Simulation summary

At the r2SCAN+rVV10 + transition-state theory with a kT/h prefactor level, an O vacancy near the interface of m-HfO₂(001) on a-SiO₂ (6.0 Å into the amorphous SiO2 from interface 1, total charge 0, reaction: Si-Si + HCl → Si-Cl + H-Si) (remark: one path at one site in one model; not checked against measurements) shows a log10 k_r (s⁻¹, ZPE-corrected, T = 125 °C) of -10.2 and a log10 k_r (s⁻¹, ZPE-corrected, T = 400 °C) of -0.5.
According to r²SCAN, Cu dopant on the Si lattice site at the positive (interstitial) Frank partial in Si (Fd3̄m) (Burgers vector 1/3⟨111⟩, line along ⟨110⟩, fault plane (111), core structure: 5/7 ring, with every atom fourfold, one defect per 15.4 Å of line) (remark: not checked against measurements) has a charge transition level ε(+1/0) in the bulk, relative to the VBM of 0.09 eV, a charge transition level ε(0/-1) in the bulk, relative to the VBM of 0.30 eV and a charge transition level ε(-1/-2) in the bulk, relative to the VBM of 0.74 eV.
According to HISS, a missing Ti atom in rutile TiO₂ (P4₂/mnm) (net spin 0 μB at charge -2 and 1 μB at charge -3, in a metastable form at charge -3) (remark: one charge is never the lowest (negative U); depends on the cell's size; the host also self-traps holes; such values missed their lab check) has a free-to-bound emission linewidth at 0 K (hole capture in charge state -3) of 0.66 eV.
At the r2SCAN with semicore states level, an O atom (bonded to 2 In and 1 Ga at 1.80 to 2.30 Å) in amorphous In-Ga-O with In:Ga = 3:1 (defect-free, quenched sample 5) (remark: such values missed their lab check; a learned potential made the glass) shows a ¹⁷O NMR quadrupolar coupling parameter C_Q of 4.22 MHz.
At the r2SCAN ΔSCF on r2SCAN+rVV10 geometries level, a C atom (in C4H10AlO; bonded to 3 H and C; one of 2 alike) of the adsorbed product of the step O-H* + AlMe2(OiPr) → O-AlMe(OiPr)* + CH4 on hydroxylated β-Ga2O3(010), with 5.8 terminal OH and 5.8 bridging OH per nm² (coverage 0.73 per nm²) (remark: its lab check passed, but had no case like this; the product may have lower forms) shows an E_B(C 1s) (adsorbate-free surface E_vac = 0, calibrated to one experimental line) of 289.71 eV.
According to harmonic transition-state theory on RPBE//rev-vdW-DF2, the dissociation of adsorbed (CH₃)₂NNH₂ to adsorbed N(CH₃)₂ and NH₂ on the Mo(110) surface with (CH₃)₃CN preadsorbed at a coverage of 2.9 nm⁻² (1.75 nm² cell) (remark: any barrier to entering the layer is left out; may be too fast, as any rise to the separated fragments isn't counted) has a decadic logarithm of the reactive sticking coefficient at 300 °C in the absence of blocking by the layer of -21.0.
According to ωB97M-V/SMD//B3LYP-D4 with no outer waters, the [Ti(NH₃)(H₂O)₆]⁴⁺ ion in water (capped trigonal prismatic, singlet) has an IAO-derived charge on the titanium atom of 1.68 e, an intrinsic atomic orbital charge on the ammonia ligand of 0.41 e, a mean IAO charge of the aqua ligands of 0.32 e and an IAO partial charge of the most positively charged hydrogen atom of 0.474 e.
At the r2SCAN ΔSCF on r2SCAN+rVV10 geometries level, a C atom (in C12H29N3Ta; bonded to 3 H and C; one of 7 alike) of the adsorbed product of the step O-H* + Ta(NtBu)(NEt2)3 → O-Ta(NtBu)(NEt2)2* + HNEt2 on a-InGaZnO₄ with OH coverage of 6.9 nm⁻² (coverage 0.86 per nm²) (remark: not checked against measurements; one small patch, and a learned potential made the glass; the surface is metastable, as it has a lower form; the product may have lower forms) shows a core-level C 1s binding-energy shift (relative to C bonded to 3 H and C in gaseous Ta(NtBu)(NEt2)3, C-C 1.53 Å) of -0.40 eV, an initial-state part of the C 1s shift (relative to C bonded to 3 H and C in gaseous Ta(NtBu)(NEt2)3, C-C 1.53 Å) of 0.27 eV and a final-state (screening) part of the C 1s shift (relative to C bonded to 3 H and C in gaseous Ta(NtBu)(NEt2)3, C-C 1.53 Å) of -0.67 eV.